r²SCAN with HSE06's shift run on amorphous La13.5Nb9.5Ta6.9Hf3O67.2 (remark: a learned potential made the glass) finished: theoretical Eg (Tauc) = 4.59 eV, n(633 nm) = 2.102
r²SCAN run on amorphous Mg21.3Al13.2Si8.1O57.4 (remark: a learned potential made the glass) finished: theoretical E_gap (incl. tail states) = 3.94 eV
r²SCAN with HSE06's shift run on amorphous Ge25Ga11Si5Se59 (remark: a learned potential made the glass; this method failed a lab check: Tauc gap, between like materials) finished: theoretical Eg (Tauc) = 1.52 eV
r²SCAN run on amorphous Mg20Si17.2Ti2.8O60 (remark: a learned potential made the glass) finished: energy of formation = -2.945 eV per atom
r²SCAN with HSE06's shift run on amorphous Si30.4B9.3Ca2.5O19.1N38.7 (remark: a learned potential made the glass) finished: theoretical Eg (Tauc) = 4.82 eV, n(633 nm) = 1.812
r²SCAN+rVV10 run on amorphous Zn25.2Si11.9Ga5.5O57.4 (remark: a learned potential made the glass) finished: density ρ = 4.372 g/cc, modulus of elasticity = 81.1 GPa, mean coordination of the cations = 4.16, average bond length = 1.874 Å, formation energy E_f = -2.12 eV per atom
r²SCAN run on amorphous B45N45C10 at 1.925 g/cm³ (remark: a learned potential made the glass) finished: zero-frequency dielectric constant = 7.02
r²SCAN+rVV10 run on amorphous Ga2Ge2Sb3S3 (remark: a learned potential made the glass) finished: density ρ = 4.805 g/cc, modulus of elasticity = 47.3 GPa, average atomic coordination = 3.33, average bond length = 2.534 Å, formation energy E_f = -0.211 eV per atom